DFT results

With PBE, we obtain for Hg substituting for Al (site 2 of 2) in D022 TiAl3 (space group I4/mmm) (1 in 27) a density of electronic states g(E) within roughly 0.4 eV on either side of the Fermi level of 0.475 states/eV per atom. With r2SCAN, we obtain for zinc substituting for cobalt (Zn_Co) in cobalt triphosphide (space group #204) (25% Zn) (remark: doubtful) a density of electronic states g(E) within roughly 0.4 eV on either side of the Fermi level of 0.227 states/eV per atom. With LAK, we obtain for ZrTiC2 (space group #166) a density of electronic states g(E) within roughly 0.4 eV on either side of the Fermi level of 0.134 states/eV per atom. With PBE, we obtain for aluminum substituting for iron (Al_Fe) in FeCo2Ni (space group #123) (25% Al) a density of electronic states g(E) within roughly 0.4 eV on either side of the Fermi level of 0.956 states/eV per atom, a spin polarization P close to the Fermi level of -52.98 %, a total magnetization of the cell of 21.8 Bohr magnetons and a largest local magnetic moment (spin contribution) of 2.713 Bohr magnetons. Calculations on E-phase TiNiSi with MS2 yield a density of electronic states g(E) within roughly 0.4 eV on either side of the Fermi level of 0.493 states/eV per atom. Calculations on ThRu2B2 (space group #70) with r2SCAN yield a density of electronic states g(E) within roughly 0.4 eV on either side of the Fermi level of 0.321 states/eV per atom. Calculations on a neutral silicon vacancy defect (Vac_Si) in hexagonal pentatitanium trisilicide (32-atom cell) with PBEsol yield a density of electronic states g(E) within roughly 0.4 eV on either side of the Fermi level of 0.823 states/eV per atom. Calculations on mattagamite (cobalt ditelluride) with LDA yield a density of electronic states g(E) within roughly 0.4 eV on either side of the Fermi level of 0.772 states/eV per atom and a largest local magnetic moment (spin contribution) of 0.001 Bohr magnetons. Calculations on ZnBi (space group #61) with PBE yield a density of electronic states g(E) within roughly 0.4 eV on either side of the Fermi level of 0.156 states/eV per atom. With PBEsol, we obtain for a neutral indium vacancy defect (Vac_In) in LaPt4In (space group #119) (under +1% of biaxial strain in the (001) plane, 24-atom cell) a density of electronic states g(E) within roughly 0.4 eV on either side of the Fermi level of 0.430 states/eV per atom. With PBE, we obtain for cobalt disilicide (space group #139) (under +1% of biaxial strain in the (001) plane) a density of electronic states g(E) within roughly 0.4 eV on either side of the Fermi level of 0.357 states/eV per atom. With PBE+D3(BJ), we obtain for NbMo3S8 (space group #187) a density of electronic states g(E) within roughly 0.4 eV on either side of the Fermi level of 0.188 states/eV per atom.